Simulation summary

* Sr3Y2BiCu3FeO12 (Amm2): r²SCAN+U magnetization 0.16 T
* RhV2Ge (P2_1/m, No. 11): r2SCAN magnetization 0.10 T, spin polarization P at the Fermi energy -45 %
* Sn3AmI8 (P3m1, No. 156): r²SCAN+rVV10 magnetization 0.17 T
* PtNi12Fe3 (P4/mmm, No. 123): r2SCAN magnetization 1.21 T, spin polarization P at the Fermi energy -60 %
* CuEuTeF (P4/nmm, No. 129): r2SCAN magnetization 1.01 T
* Pt3Pd12Mg (P4/mmm, No. 123): r2SCAN magnetization 0.18 T, spin polarization P at the Fermi energy -33 %
* MnAg2AsS4 (I-4, No. 82): r2SCAN magnetization 0.26 T
* CuMg14MnO16 (P4/mmm): r²SCAN+U magnetization 0.21 T, spin polarization P at the Fermi energy -56 %